compound & space group & functional & mean distance from the Re site to its 8 nearest neighbours [Å] \\
\hline
Re2Mo2SeTe7 & Pm, monoclinic & r²SCAN+rVV10 & 2.748 \\
TiRe7 & P2/m, monoclinic & DFT-r2SCAN & 2.686 \\
ReSeTe & Pm & PBE+D3(BJ) & 2.686 \\